Crystal & Space group & Case & Theory & Remark & ΔHf [eV/atom] \\
\hline
Mn5Ir & P4/mmm & - & RPA@PBEsol & doubtful: it includes the strain energy of another functional's geometry & 0.0 \\
Y3Fe3Sn & No. 63 & - & r2SCAN meta-GGA & doubtful & -0.1 \\
LuPd3Au & No. 1 & P1 order with 44% unlike pairs & r2SCAN meta-GGA & - & -0.7 \\
MgSn2Se3 & No. 71 & - & r2SCAN meta-GGA & - & -0.7 \\
TlGeBiI6 & No. 149 & - & PET-OMat-S+D3(BJ) (machine-learned potential) & - & -0.7 \\
As3Se3O & No. 176 & - & OFR2 & doubtful: it includes the strain energy of another functional's geometry & -0.2 \\
Ag3BiGa2Se6 & No. 82 & - & r²SCAN+D3(BJ) & doubtful: it includes the strain energy of another functional's geometry & -0.4 \\
TaTiNi2 & No. 123 & - & TM & - & -0.2 \\